Formula, Space group, Case, Theory, Remark, top zone-centre optical mode [cm^-1]
tetragonal YAgSe2, "P-421m, tetragonal", -, GGA-PBEsol, without LO-TO splitting, 199
tetragonal Ta2Si, "I4/mcm, tetragonal", +1.5% (001) biaxial strain, r²SCAN, without LO-TO splitting, 448